First-principles data

When an unsupported 2-cation-layer (111) slab cleaved from ferroelectric o-HfO2 (Pca21) (polarization along c, 1 OH⁻ adsorbed on the positive surface and 1 H⁺ on the negative surface per 45 Å² cell) is calculated with HSE06 on r2SCAN+rVV10 geometries (remark: not checked against measurements), the E_surf (mean of both faces, relative to the crystal and free H2O at 0 K) is 0.95 J m⁻², the E_form from bulk monoclinic P21/c and free molecular H2O at 0 K is 736.4 meV per cation, the bulk energy of the parent phase with respect to monoclinic P21/c bulk is 72.4 meV per cation and the reaction energy relative to the bare film per pair of charges added to the surfaces, with uptake of H2O (negative if favorable) is -1.555 eV.
We ran r2SCAN on r2SCAN+rVV10 geometries on an unsupported 7-cation-layer slab model of the rutile (P42/mnm) TiO2 (101) surface (clean surface) (remark: not checked against measurements) and found that its E_surf (mean of both faces) is 1.26 J m⁻² and its absolute vacuum-level difference between the two surfaces is 0.01 eV.
When a free-standing (010) film of 6 cation layers cut from polar orthorhombic (Pca21) ZrO2 (polar axis c, with 2 × (O added as a peroxide) on each face per 27 Å² cell) is calculated with r2SCAN on r2SCAN+rVV10 geometries (remark: not checked against measurements), the E_surf (mean of both faces, relative to the crystal and free O2 at 0 K) is 2.06 J m⁻², the E_form from bulk monoclinic P21/c and free molecular O2 at 0 K is 625.3 meV per cation, the bulk energy of the parent phase with respect to monoclinic P21/c bulk is 50.0 meV per cation, the energy change on O2 uptake by the bare film to form peroxide, per oxygen atom added (negative if favored) is 0.168 eV and the absolute vacuum-level difference between the two surfaces is 0.02 eV.
We ran one-shot HSE06 on r2SCAN+rVV10 orbitals and geometries on an unsupported 8-cation-layer (010) slab cleaved from ferroelectric o-Hf0.5Zr0.5O2 (Pca21) (both faces modified, each with 2 × (2 F replacing one O) per 27 Å² cell, Hf and Zr occupying alternate planes, polar along c) (remark: not checked against measurements) and found that its E_surf (mean of both faces, relative to the crystal and free HF and H2O at 0 K) is -1.06 J m⁻², its relative energy (references: monoclinic P21/c bulk, free HF and free H2O, 0 K) is -153.0 meV per cation, its bulk energy of the parent phase with respect to monoclinic P21/c bulk is 66.1 meV per cation, its ΔE_rxn per O exchanged for 2 F (clean-slab reference, HF consumed, H2O formed, negative if favored) is -2.396 eV and its IP − IP_bare (each from the bulk valence band edge and averaged over both faces) is 0.13 eV.
We ran r2SCAN+rVV10//rev-vdW-DF2 on the (201) surface of TiSi [Pnma] (outer planes as cut: TiSi/Ti/Ti/TiSi at depths of 0.0/0.6/0.7/1.3 Å, axes: 6.5 × 3.6 × 5.0 Å) (remark: not checked against measurements) and found that its E_surf (at mid-range chemical potentials) is 3.01 J m⁻².
We ran RPBE//rev-vdW-DF2 on the (10-12) facet of hexagonal NbSi2 (niobium disilicide) [No. 181] (outer planes as cut: Si2/Si/NbSi/Nb at depths of 0.0/0.5/0.9/1.3 Å) (remark: not checked against measurements) and found that its E_surf (at mid-range chemical potentials) is 1.75 J m⁻².
We ran HSE06 on r2SCAN+rVV10 geometries on a free-standing (01-11) film of 2 cation layers cut from hexagonal (P-3m1) La2O3 (indexed on a 3.9 × 3.9 × 6.1 Å cell, bare) (remark: not checked against measurements) and found that its E_surf (mean of both faces) is 0.65 J m⁻², its energy relative to the bulk hexagonal (P-3m1) phase is 551.2 meV per cation and its absolute vacuum-level difference between the two surfaces is 0.00 eV.
We ran one-shot HSE06 on r2SCAN+rVV10 orbitals and geometries on an unsupported 6-cation-layer slab model of the rutile (P42/mnm) SnO2 (100) surface (2×1 supercell, 2 HCl adsorbed on each surface per 30 Å² cell) (remark: not checked against measurements) and found that its E_surf (mean of both faces, relative to the crystal and free HCl at 0 K) is -0.31 J m⁻², its energy with respect to bulk rutile (P42/mnm) and gas-phase HCl at 0 K is -97.3 meV per cation and its E_ads per HCl on the clean slab (negative if exothermic) is -1.566 eV.
We ran r2SCAN+rVV10//rev-vdW-DF2 on the (101) facet of tetragonal NbAl3 (niobium trialuminide) [No. 139] (outer planes as cut: Al/Al/Nb/Al at depths of 0.0/0.9/1.8/2.6 Å, axes: 3.8 × 3.8 × 8.6 Å) (remark: not checked against measurements) and found that its E_surf (at mid-range chemical potentials) is 2.21 J m⁻².
We ran optB88-vdW//rev-vdW-DF2 on the (110) facet of tetragonal Al3Ti (titanium trialuminide) [No. 139] (outer planes as cut: Al2/AlTi/Al2/AlTi at depths of 0.0/1.4/2.7/4.1 Å, axes: 3.8 × 3.8 × 8.6 Å) (remark: not checked against measurements) and found that its E_surf (at mid-range chemical potentials) is 1.31 J m⁻².
We ran HSE06 on r2SCAN+rVV10 geometries on a free-standing (-201) film of 6 cation layers cut from θ (C2/m) Al2O3 (indexed on a 11.8 × 2.9 × 5.6 Å cell, bare) (remark: not checked against measurements) and found that its E_surf (mean of both faces) is 1.25 J m⁻², its energy relative to the bulk α (corundum, R-3c) phase is 313.0 meV per cation, its energy of the crystal that it was cut from relative to the bulk α (corundum, R-3c) phase is 44.9 meV per cation and its absolute vacuum-level difference between the two surfaces is 0.00 eV.
When the orthorhombic Rh2Si (102) surface [No. 62] (outer planes as cut: Rh/Rh/Rh/Rh at depths of 0.0/0.5/0.9/1.1 Å, axes: 5.5 × 3.9 × 7.4 Å) is calculated with rev-vdW-DF2 (remark: not checked against measurements), the E_surf (at mid-range chemical potentials) is 3.14 J m⁻², the E_surf (Si-poor limit) is 2.85 J m⁻² and the E_surf (Si-rich limit) is 3.43 J m⁻².
When the (211) facet of cubic Mo3Si (trimolybdenum silicide) [No. 223] (outer planes as cut: Mo2/Mo2/Mo2Si2/Mo2 at depths of 0.0/1.0/1.5/2.0 Å) is calculated with RPBE//rev-vdW-DF2 (remark: not checked against measurements), the E_surf (at mid-range chemical potentials) is 2.83 J m⁻².